Computed values

monoclinic hafnium oxide, Rhᵢ defect, q = 0, S = 1/2, approximately C1 symmetry
functional: HSE
remark: this charge is never the stable one
combined contribution of all hafnium atoms to the net spin magnetisation: -0.03 electrons
combined contribution of all oxygen atoms to the net spin magnetisation: 0.23 electrons
combined contribution of all rhodium atoms to the net spin magnetisation: 0.80 electrons